Li2CuAsS4 in I-42m
functional: WC
average electron effective mass: 0.40 m_e

C2N2O6S2 in No. 15, P = 1.5 GPa
functional: HSE06+D3(BJ)
calculated electronic band gap: 5.34 eV